First-principles data

ωB97X-D3(BJ) predicts that gaseous ClF4⁻ (singlet, anion of: chlorine tetrafluoride) has a Cl-F distance (center to ligand) of 1.791 Å, a smallest F-Cl-F angle of 90 degrees and a largest F-Cl-F angle of 180 degrees.